Calculations on rhombohedral gallium aluminum oxide GaAlO₃ (R3c, #161) with rev-vdW-DF2 yield a CBM effective mass of 0.32 m_0.

With GLLB-SC, we obtain for rhombohedral HfZn₂GeO₆ (R3, #146) (at 4 GPa) a CBM effective mass of 0.35 m_0.

Calculations on rhombohedral indium gallium phosphide InGa₅P₆ (R3, #146) with PBEsol+D3 yield a CBM effective mass of 0.16 m_0.

With r²SCAN, we obtain for GeC (P3m1) (-4.5% biaxial strain in the (0001) plane, other dimensions held) a CBM effective mass of 0.62 m_0.

With revTPSS, we obtain for γ-tungsten(VI) oxide (-0.8% uniaxial strain along [001]) (remark: doubtful: the cells may differ in a second way, such as a distortion that only some of them made, so their differences needn't come from the stated change) a CBM effective mass of 0.44 m_0. In the lab, unstrained WO3 (P21/c) shows an electron mass of 0.9 m_e (298 K, approximate value).

Calculations on tetragonal tin(IV) fluoride (I4/mmm, #139) (+0.8% biaxial strain in the (001) plane) with r2SCAN+D3(BJ) yield a CBM effective mass of 0.57 m_0.

With GLLB-SC, we obtain for tetragonal PTO (P4mm, #99) (remark: doubtful) a CBM effective mass of 1.05 m_0.

With GGA-PBEsol, we obtain for Li2VBiO6 (R3) (remark: doubtful) a CBM effective mass of 0.64 m_0.

Calculations on monoclinic magnesium bismuth vanadium oxide MgBiVO₅ (P2₁/c, #14) with GGA-PBEsol (remark: doubtful) yield a CBM effective mass of 3.32 m_0.

Calculations on tetragonal ordered PbZr₀.₅Hf₀.₅O₃ (I4mm, #107) with GGA-PBEsol yield a CBM effective mass of 0.32 m_0.

With rSCAN, we obtain for monoclinic KH₂PO₃S (Cm, #8) (+3% biaxial strain in the (100) plane) a CBM effective mass of 0.46 m_0.

With rSCAN, we obtain for monoclinic ordered Hf₀.₅Ti₀.₅O₂ (Pc, #7) (remark: doubtful) a CBM effective mass of 2.99 m_0.

Calculations on tetragonal cesium lead tin chloride Cs₂PbSnCl₆ (P4/mmm, #123) with GGA-PBE yield a CBM effective mass of 0.20 m_0.

With r²SCAN, we obtain for rock-salt lithium bromide (Fm-3m, #225) a CBM effective mass of 0.37 m_0.

Calculations on chalcopyrite MgSiN2 (I-42d) (-0.5% uniaxial strain along [001]) with revPBE (remark: doubtful: the differences between the cells may be largely numerical noise or rounding) yield a CBM effective mass of 0.43 m_0.

Calculations on MgZnSe2 (Cm) with r²SCAN yield a CBM effective mass of 0.18 m_0.

Calculations on Zn5Se4Te (I-4m2) with AM05 yield a CBM effective mass of 0.10 m_0.

Calculations on titanium dioxide(B) (C2/m, #12) with LAK yield a CBM effective mass of 2.19 m_0. Measurements on TiO2 (anatase, I41/amd) find an electron mass of 1 m_e (single crystal).

With GGA-PBEsol, we obtain for InScAl4N6 (P3m1) a CBM effective mass of 0.37 m_0.

Calculations on monoclinic GeSi₂N₄ (P2₁/m, #11) (+1% uniaxial strain along [010]) with GGA-PBEsol yield a CBM effective mass of 0.42 m_0.

Calculations on tetragonal SnRb₂BrClI₄ (I4mm, #107) with GGA-PBEsol (remark: doubtful: the gap is so narrow that the bands may be inverted) yield a CBM effective mass of 0.22 m_0.

With r²SCAN, we obtain for NaLaSn2O6 (Fm-3m) (at 10 GPa) a CBM effective mass of 0.27 m_0.

With r²SCAN, we obtain for tetragonal AgLi₅O₂S (P4/mmm, #123) (-0.75% uniaxial strain along [100]) (remark: doubtful) a CBM effective mass of 0.83 m_0.

Calculations on cubic strontium stannate (Pm-3m, #221) (at 7.5 GPa) with GGA-PBE yield a CBM effective mass of 0.21 m_0.

Calculations on rhombohedral BiAgNCl (R3m, #160) with LDA yield a CBM effective mass of 0.35 m_0.

With MS2, we obtain for cubic perovskite lead metastannate a CBM effective mass of 0.25 m_0.

With GGA-PBE, we obtain for rhombohedral magnesium zinc oxide Mg₃Zn₄O₇ (R3m, #160) (+1% biaxial strain in the (11-20) plane) a CBM effective mass of 0.24 m_0.

Calculations on rhombohedral lanthanum zirconium oxide La₄Zr₃O₁₂ (R-3, #148) (+1.5% shear strain between [11-20] and [0001]) with GGA-PBEsol yield a CBM effective mass of 1.65 m_0.

With LAK, we obtain for cubic perovskite SZO a CBM effective mass of 0.53 m_0.

With GGA-PBE, we obtain for rhombohedral barium aluminum zirconium oxide BaAl₂ZrO₆ (R32, #155) (at 4.5 GPa) a CBM effective mass of 1.74 m_0.

With GGA-PBEsol, we obtain for tetragonal tantalum vanadium sulfide Ta₃VS₁₀ (P-4, #81) (remark: doubtful) a CBM effective mass of 1.04 m_0.

With WC, we obtain for tetragonal Li₂KBN₂ (I4/mmm, #139) a CBM effective mass of 0.49 m_0.